r²SCAN predicts that the H_i defect in zinc-blende gallium(III) antimonide (charge -1) has a distance from H to Sb (the 4th to 6th nearest Sb) of 3.15 Å and a stretching force constant between H and Sb (the 4th to 6th nearest Sb) of 0.8 eV/Å².